DFT results

| Crystal | Symmetry | Case | Functional | Remark | Result |
|---|---|---|---|---|---|
| tetragonal (P42/nmc) ZrO<sub>2</sub> co-doped with Y on 3.12% and Gd on 3.12% of the cation sites, with compensating vacancies on 1.56% of the O sites | - | stress-free, one quasi-random Zr30YGdO63 cell | r²SCAN+rVV10 | this method missed its lab check | mean static dielectric constant at fixed strain 41.3; minimum principal value of the static relative permittivity tensor at fixed strain 20.9; intermediate principal clamped static permittivity ε^S 51.1; maximum principal value of the clamped static dielectric tensor (constant strain) 51.8 |
| AlN in the flat-layer P6_3/mmc-type hexagonal structure (planarity imposed), with Zn on 8.33% and Hf on 8.33% of cation sites | - | clamped to the wurtzite phase's (0001) plane at -3% biaxial strain, one quasi-random Al40Zn4Hf4N48 cell | r²SCAN+rVV10 | - | Al effective coordination number 3.2; mean bond length around Al 1.770 Å; Zn effective coordination number 3.1; mean bond length around Zn 1.865 Å; Hf effective coordination number 3.7; mean bond length around Hf 1.962 Å |
| amorphous gallium zinc oxide with an atomic Ga:Zn ratio of 5:1 | - | O atom (bonded to 1 Ga and 2 Zn; 3.30 Å from the defect) at an O vacancy holding two H (charge +2; as one H on metal and a hydroxyl; the missing O was bonded to 2 Ga and 1 Zn; nearest metals Ga at 1.8 Å, Ga at 2.1 Å, Zn at 2.5 Å, Ga at 2.9 Å and Ga at 3.1 Å) | LAK on r²SCAN geometries | such values missed their lab check; a learned potential made the glass | ¹⁷O C_Q 4.48 MHz |
| Ge(110), with one H on each top Ge atom | - | etch step (*Ge)(*GeH)GeF2 + H2O(g) → (*GeH)GeF2(OH) + *GeH (H2O breaking the Ge-Ge back bond; once the site has reacted with 1 HF), 1.36 nm² cell | r²SCAN+rVV10 | not checked against measurements | reactant adsorption energy (negative if bound) -0.29 eV; reaction energy ΔE<sub>r</sub> (product relative to isolated reactants) -0.26 eV |
| dissociation step *CHNH<sub>2</sub> → *NH<sub>2</sub> + *CH on the (110) facet of RuAl terminated by both Al and Ru | - | - | rev-vdW-DF2 | not checked against measurements | reaction energy with each species adsorbed separately -0.67 eV |
| antipolar orthorhombic Pbca Hf<sub>0.5</sub>Zr<sub>0.5</sub>O<sub>2</sub> with a titanium cation fraction of 12.5% | - | clamped to the polar phase's (111) plane at +2% biaxial strain, in its own lowest orientation, one quasi-random Hf14Zr14Ti4O64 cell | DFT-LDA | not checked against measurements | energy difference from the polar Pca2_1 film, E − E<sub>film</sub>(Pca2_1) -0.4 meV per formula unit |
| a-InGaZnO (In:Ga:Zn = 10:1:1) | - | O atom (of those within 4 Å) whose 1s level changes most at an O vacancy holding one H (charge +1) | HSE06 ΔSCF on r²SCAN geometries | not checked against measurements; a learned potential made the glass; some sites aren't minima in HSE06 | dispersion (1 s.d.) of oxygen 1s core-level shifts among 21 sites 0.35 eV |
| alpha-Al2O3 | R-3c | Mn on Al's site, charge 0, spin 2, about C1 symmetry, nucleus: O with 3 Al at 1.88 to 2.01 Å and 1 Mn at 1.95 Å, 1.95 Å from the atom with the most spin | r²SCAN on HSE06 geometries | - | eQV_zz/h at the ¹⁷O nucleus 2.73 MHz; Voronoi spin population of the atom -0.010 electrons |
| clean rutile-type GeO<sub>2</sub>(110) | - | etch step COF2(g) → COF (on 1 O) + F (on 1 Ge) (COF2 breaking its C-F bond), 1.07 nm² cell | r²SCAN+rVV10 | not checked against measurements; sensitive to the slab's thickness | reactant adsorption energy (negative if bound) -0.86 eV; reaction energy ΔE<sub>r</sub> (product relative to isolated reactants) -1.66 eV |
| interstitial H in amorphous Sn-Zn oxide (Sn:Zn = 1:1) | - | charge -1, as a hydroxyl whose O is bonded to Zn at 1.95 Å, Sn at 2.17 Å, with the next O 1.67 Å from H | r²SCAN | a learned potential made the glass; this method's wavenumbers just missed their lab check | harmonic ν(O-H) 3110 cm^-1; interatomic distance of the O–H bond 0.995 Å; net atomic charge of H from Bader analysis 0.62 e |
| the reaction MoOI3* → MoI3* + O* on Mo/Si-terminated tetragonal MoSi2(110) | - | - | r²SCAN+rVV10//rev-vdW-DF2 | the same calculation in rev-vdW-DF2 missed its lab check; the barrier may be far too high, as the top wasn't joined to the reactant; no saddle, as the path falls straight to the products | proposed-path barrier height above the adsorbed initial state 0.49 eV |
| orthorhombic antipolar ZrO<sub>2</sub> (space group No. 61, Pbca) containing uncompensated oxygen vacancies on 1.56% of the O sublattice | - | clamped to the polar phase's (001) plane at -2% biaxial strain, in its own lowest orientation, Zr32O63 cell | HSE06 on r²SCAN+rVV10 geometries | not checked against measurements | top of the occupied states relative to that of the polar orthorhombic Pca2_1 film, anion-aligned -0.01 eV; lowest unoccupied level relative to that of the polar Pca21 film, aligned at the anions -0.14 eV |